Computed values

bare Cu(111) slab, reaction Cu(hfac)2 → Cu(hfac)* + hfac* (Cu(hfac)2 = bis(hexafluoroacetylacetonato)copper) at a full inhibitor layer of aniline (bound by aniline → C6H6N* + ½ H2; 5.4 per nm²), less one molecule per cell,, 1.48 nm² periodic slab, gas held at 10 Pa by transition-state theory on rev-vdW-DF2//r2SCAN+rVV10 (remark: not checked against measurements; a lower path may exist; crowded by its periodic images; from a constrained structure, not a true saddle; other bonds change too; with estimated vibrations) -> log10 of the rate constant of the reaction from the adsorbed state in s⁻¹ (250 °C) -38.0
bare Ru(0001), reaction [C7H8N]* + Ru(tmm)(CO)3 → [C7H8N]Ru(tmm)(CO)2* + CO (Ru(tmm)(CO)3 = tricarbonyl(trimethylenemethane)ruthenium) at a full inhibitor layer of p-toluidine (bound by toluidine → C7H8N* + ½ H2; 1.9 per nm²), 1.57 nm² cell, gas at 10 Pa by transition-state theory on optB88-vdW//r2SCAN+rVV10 (remark: not checked against measurements; an unconfirmed saddle; with estimated vibrations) -> log10 of the rate constant of the reaction from the adsorbed state in s⁻¹ (250 °C) -0.8
wurtzite CoO(0001) with 5.7 bridging OH per nm² (a model of cobalt's native oxide), carrying the product of Ru(dmbd)(CO)3 → Ru(dmbd)(CO)2* + CO, reaction Ru(dmbd)(CO)2* + H2 → Ru(dmbd)(CO)(H2)* + CO, 1.40 nm² periodic slab, gas held at 10 Pa by transition-state theory on HSE06-D3(BJ)//r2SCAN+rVV10 (remark: not checked against measurements; a higher saddle may lie on the way; a lower path may exist; other bonds change too; the ligand could probably leave far faster unaided; with estimated vibrations) -> log10 of the rate constant of the reaction from the adsorbed state in s⁻¹ (250 °C) -5.1
amorphous SiO₂ surface bearing 4.1 OH groups per nm², reaction O-H* + Ir(MeCp)(chd) → O-Ir(MeCp)(chd·H)* (Ir(MeCp)(chd) = (1,3-cyclohexadiene)(methylcyclopentadienyl)iridium) at a full inhibitor layer of (dimethylamino)trimethylsilane (bound by SiMe3(NMe2) + H* → SiC3H9* + C2H7N; 2.8 per nm²), 1.45 nm² periodic slab, gas held at 10 Pa by transition-state theory on rev-vdW-DF2//r2SCAN+rVV10 (remark: not checked against measurements; from a constrained structure, not a true saddle; one patch of a glass that a learned potential made; the slab has a lower form; with estimated vibrations) -> log10 of the rate constant of the reaction from the adsorbed state in s⁻¹ (250 °C) -40.0
bare W(110) slab, reaction HfCp(NMe2)3 → Hf(C5H5)(NMe2)2* + NMe2* (HfCp(NMe2)3 = (cyclopentadienyl)tris(dimethylamido)hafnium) at a full inhibitor layer of butanethiol (bound by BuSH → C4H9S* + ½ H2; 6.1 per nm²), 1.48 nm² periodic slab, gas held at 10 Pa by transition-state theory on rev-vdW-DF2//r2SCAN+rVV10 (remark: not checked against measurements; from a constrained structure, not a true saddle; with estimated vibrations) -> log10 of the rate constant of the reaction from the adsorbed state in s⁻¹ (250 °C) -84.7
amorphous HfO2 with 6.7 OH per nm², carrying the product of Ru(chd)(CO)3 → Ru(chd)(CO)2* + CO, reaction Ru(chd)(CO)2* + H2 → Ru(chd)(CO)(H2)* + CO, 1.19 nm² cell, gas at 10 Pa by transition-state theory on ωB97M-V//r2SCAN+rVV10 (remark: not checked against measurements; one patch of a glass that a learned potential made; with estimated vibrations) -> log10 of the rate constant of the reaction from the adsorbed state in s⁻¹ (250 °C) -1.7
hydroxylated monoclinic ZrO2(-111), with 4.5 bridging OH per nm², carrying the product of O-H* + MoO2Br2 → O-MoO2Br* + HBr, reaction MoO2Br* + H2 → (MoO2Br·H2)* (with its H-H bond parted), 1.33 nm² cell, gas at 10 Pa by transition-state theory on optB88-vdW//r2SCAN+rVV10 (remark: not checked against measurements; with estimated vibrations) -> log10 of the rate constant of the reaction from the adsorbed state in s⁻¹ (250 °C) -5.8
bare TiN(100), reaction NiCp2 → Ni(C5H5)* + C5H5* (NiCp2 = bis(cyclopentadienyl)nickel) at a full inhibitor layer of butanethiol (bound by BuSH → C4H9S* + ½ H2; 5.6 per nm²), 1.78 nm² cell, gas at 10 Pa by transition-state theory on optB88-vdW//r2SCAN+rVV10 (remark: not checked against measurements; from a constrained structure, not a true saddle; the inhibitors move aside, over an unknown barrier; the reference layer relaxed to a lower form; with estimated vibrations) -> log10 of the rate constant of the reaction from the adsorbed state in s⁻¹ (250 °C) -51.4
amorphous Al2O3 with 7.2 OH per nm², reaction MoF6 → MoF5* + F* at a full inhibitor layer of ethanol (bound by EtOH + OH* → C2H5O* + H2O; 5.4 per nm²), less one molecule per cell,, 1.11 nm² cell, gas at 10 Pa by transition-state theory on r2SCAN+rVV10 (remark: not checked against measurements; one patch of a glass that a learned potential made; the inhibitors move aside, over an unknown barrier; the slab has a lower form; with estimated vibrations) -> log10 of the rate constant of the reaction from the adsorbed state in s⁻¹ (400 °C) 3.7
Mo native oxide, modeled as a-MoO₃ with 4.1 OH/nm², reaction O-H* + Ru(cymene)(chd) → O-Ru(chd)(cymene·H)* (Ru(cymene)(chd) = (1,3-cyclohexadiene)(p-cymene)ruthenium), 1.46 nm² periodic slab, gas held at 10 Pa by transition-state theory on optB88-vdW//r2SCAN+rVV10 (remark: r2SCAN+rVV10 missed its lab check on sticking probabilities; a lower path may exist; a spin crossing wasn't calculated; a structure isn't fully relaxed; its electronic state is in doubt; one patch of a glass that a learned potential made; with estimated vibrations) -> log10 of the rate constant of the reaction from the adsorbed state in s⁻¹ (250 °C) -3.7
Si(100)-(2×1) with one Si–NH₂ and one Si–H per dimer and all Si–NH₂ sites along the same edge of the row, reaction Ru(tmm)(CO)3 → Ru(tmm)(CO)2* + CO (Ru(tmm)(CO)3 = tricarbonyl(trimethylenemethane)ruthenium) at a full inhibitor layer of butanethiol (bound by BuSH + NH2* → C4H9S* + NH3; 3.4 per nm²), less one molecule per cell,, 1.18 nm² periodic slab, gas held at 10 Pa by transition-state theory on rev-vdW-DF2//r2SCAN+rVV10 (remark: not checked against measurements; an unconfirmed saddle; with estimated vibrations) -> log10 of the rate constant of the reaction from the adsorbed state in s⁻¹ (250 °C) -4.1
NH₂/NH-terminated amorphous Si₃N₄ (4.3 NH₂/nm², 4.3 NH/nm²), reaction N-H* + Ru(EtCp)2 → N-Ru(EtCp)* + EtCpH (Ru(EtCp)2 = bis(ethylcyclopentadienyl)ruthenium) at a full inhibitor layer of 1,2-ethanedithiol (bound by ethanedithiol + NH2* → C2H5S2* + NH3; 3.4 per nm²), 1.16 nm² periodic slab, gas held at 10 Pa by transition-state theory on ωB97M-V//r2SCAN+rVV10 (remark: not checked against measurements; an unconfirmed saddle; crowded by its periodic images; its edge-sharing tetrahedra may be unusually reactive; one patch of a glass that a learned potential made; the reference layer relaxed to a lower form; the slab has a lower form; with estimated vibrations) -> log10 of the rate constant of the reaction from the adsorbed state in s⁻¹ (250 °C) -24.1